Q: What does HISS+SOC give for a (010)-oriented surface of monoclinic Bi2InS4I [C2/m, monoclinic] (5.9 Å slab)?
A: The ionization energy is 6.09 eV.

Task: estimate the HISS result for a (11-20)-oriented surface of rhombohedral CdZn3S4 [R3m, rhombohedral] (3.9 Å slab).
Answer: ionization energy 7.21 eV

Q: What does HSE06 give for a (11-20)-oriented surface of rhombohedral HgAsP [R3m, rhombohedral] (8.7 Å slab)?
A: The ionization energy is 4.79 eV.

Task: estimate the GGA-PBEsol result for a (11-20)-oriented surface of hexagonal YScCS [P63mc, hexagonal] (8.9 Å slab).
Answer: ionization energy 3.61 eV

Task: estimate the HSE06+D3(BJ) result for a 2D sheet of monoclinic VSnPtS6 [Cm, monoclinic] (1 ML) (remark: doubtful).
Answer: ionization energy 6.50 eV

Q: What does HSE06+D3 give for a 2D sheet of monoclinic Bi3SbS2Te4 [Pm, monoclinic] (2L) (remark: doubtful)?
A: The ionization energy is 4.97 eV.

Q: What does HSE06 give for a (100)-oriented surface of tetragonal Ge3Si2C [I-4m2, tetragonal] (hydrogen-terminated film, 5.5 Å thick)?
A: The ionization energy is 4.54 eV.

Task: estimate the N12 result for a (11-20)-oriented surface of hexagonal SrZnOTe [P63mc, hexagonal] (10.4 Å slab).
Answer: ionization energy 4.39 eV

Task: estimate the LDA result for a sheet of BiTeCl [P63mc] (2 layers) (remark: doubtful).
Answer: ionization energy 5.38 eV

Q: What does r²SCAN give for a (100)-oriented surface of tetragonal Si7C [I-42m, tetragonal] (12.9 Å slab)?
A: The ionization energy is 4.85 eV.

Q: What does HSE06 give for the (100) surface of InGaSSe [Pmn21] (11.7 Å film)?
A: The ionization energy is 6.27 eV.

Task: estimate the GGA-PBEsol result for the (11-20) surface of BaSrSbI [R3m] (4.9 Å film).
Answer: ionization energy 3.62 eV

Task: estimate the r²SCAN result for the (100) surface of MgCdZn2O4 [I-4m2] (8.8 Å film).
Answer: ionization energy 4.64 eV

Q: What does HSE06 give for a (110)-oriented surface of orthorhombic Sr2SnO4 [Cmce, orthorhombic] (5.2 Å slab)?
A: The ionization energy is 5.33 eV.

Q: What does HSE06 give for a (010)-oriented surface of monoclinic B4P2AsSb [Cm, monoclinic] (8.4 Å slab)?
A: The ionization energy is 5.73 eV.

Task: estimate the GGA-PBEsol result for a (010)-oriented surface of monoclinic ThTlTe2Br [P21/m, monoclinic] (4.4 Å slab).
Answer: ionization energy 5.22 eV